Simulation summary

We ran binary-encounter-Bethe (BEB) theory on Hartree-Fock orbitals with an ωB97M-V threshold on gaseous RhOI (name: iodooxorhodium) (remark: not checked against measurements; its ionization threshold is unsure; Hartree-Fock's electronic state may differ from DFT's) and found that its Maxwellian electron-impact ionization rate coefficient at T$_e$ = 2 eV is 5.5e-16 m³/s, its Maxwellian electron-impact ionization rate coefficient at T$_e$ = 3 eV is 3.8e-15 m³/s, its Maxwellian electron-impact ionization rate coefficient at T$_e$ = 5 eV is 2.1e-14 m³/s and its Maxwellian electron-impact ionization rate coefficient at T$_e$ = 10 eV is 9.1e-14 m³/s.
When gaseous BEt (name: ethylboron) is calculated with binary-encounter-Bethe (BEB) theory on Hartree-Fock orbitals with an ωB97M-V threshold (remark: not checked against measurements), the Maxwellian electron-impact ionization rate coefficient at T$_e$ = 2 eV is 3.6e-16 m³/s, the Maxwellian electron-impact ionization rate coefficient at T$_e$ = 3 eV is 2.3e-15 m³/s, the Maxwellian electron-impact ionization rate coefficient at T$_e$ = 5 eV is 1.2e-14 m³/s and the Maxwellian electron-impact ionization rate coefficient at T$_e$ = 10 eV is 5.7e-14 m³/s.
When gaseous SiF(NH2) (name: amidofluorosilicon) is calculated with binary-encounter-Bethe (BEB) theory on Hartree-Fock orbitals with an ωB97M-V threshold (remark: not checked against measurements), the Maxwellian electron-impact ionization rate coefficient at T$_e$ = 2 eV is 1.9e-16 m³/s, the Maxwellian electron-impact ionization rate coefficient at T$_e$ = 3 eV is 1.4e-15 m³/s, the Maxwellian electron-impact ionization rate coefficient at T$_e$ = 5 eV is 8.7e-15 m³/s and the Maxwellian electron-impact ionization rate coefficient at T$_e$ = 10 eV is 4.3e-14 m³/s.
When gaseous GaH (name: gallium monohydride) is calculated with binary-encounter-Bethe (BEB) theory on Hartree-Fock orbitals with an ωB97M-V threshold (remark: not checked against measurements), the Maxwellian electron-impact ionization rate coefficient at T$_e$ = 2 eV is 4.6e-16 m³/s, the Maxwellian electron-impact ionization rate coefficient at T$_e$ = 3 eV is 2.5e-15 m³/s, the Maxwellian electron-impact ionization rate coefficient at T$_e$ = 5 eV is 1.1e-14 m³/s and the Maxwellian electron-impact ionization rate coefficient at T$_e$ = 10 eV is 4.3e-14 m³/s.
We ran binary-encounter-Bethe (BEB) theory on Hartree-Fock orbitals with an ωB97M-V threshold on gaseous AlMe2(OH2) (name: aquadimethylaluminium) (remark: not checked against measurements) and found that its Maxwellian electron-impact ionization rate coefficient at T$_e$ = 2 eV is 1.8e-15 m³/s, its Maxwellian electron-impact ionization rate coefficient at T$_e$ = 3 eV is 7.3e-15 m³/s, its Maxwellian electron-impact ionization rate coefficient at T$_e$ = 5 eV is 2.9e-14 m³/s and its Maxwellian electron-impact ionization rate coefficient at T$_e$ = 10 eV is 1.1e-13 m³/s.
We ran binary-encounter-Bethe (BEB) theory on Hartree-Fock orbitals with an ωB97M-V threshold on gaseous BMe(OH) (name: hydroxo(methyl)boron) (remark: not checked against measurements) and found that its Maxwellian electron-impact ionization rate coefficient at T$_e$ = 2 eV is 3.3e-16 m³/s, its Maxwellian electron-impact ionization rate coefficient at T$_e$ = 3 eV is 1.8e-15 m³/s, its Maxwellian electron-impact ionization rate coefficient at T$_e$ = 5 eV is 9.4e-15 m³/s and its Maxwellian electron-impact ionization rate coefficient at T$_e$ = 10 eV is 4.5e-14 m³/s.
We ran binary-encounter-Bethe (BEB) theory on Hartree-Fock orbitals with an ωB97M-V threshold on gaseous BH2(NMe2) (name: (dimethylamino)borane) (remark: not checked against measurements) and found that its Maxwellian electron-impact ionization rate coefficient at T$_e$ = 2 eV is 1.9e-16 m³/s, its Maxwellian electron-impact ionization rate coefficient at T$_e$ = 3 eV is 1.6e-15 m³/s, its Maxwellian electron-impact ionization rate coefficient at T$_e$ = 5 eV is 1.1e-14 m³/s and its Maxwellian electron-impact ionization rate coefficient at T$_e$ = 10 eV is 6.4e-14 m³/s.
When gaseous CH2Br2 (name: dibromomethane) is calculated with binary-encounter-Bethe (BEB) theory on Hartree-Fock orbitals with an ωB97M-V threshold (remark: not checked against measurements), the Maxwellian electron-impact ionization rate coefficient at T$_e$ = 2 eV is 2.9e-16 m³/s, the Maxwellian electron-impact ionization rate coefficient at T$_e$ = 3 eV is 2.5e-15 m³/s, the Maxwellian electron-impact ionization rate coefficient at T$_e$ = 5 eV is 1.6e-14 m³/s and the Maxwellian electron-impact ionization rate coefficient at T$_e$ = 10 eV is 8e-14 m³/s.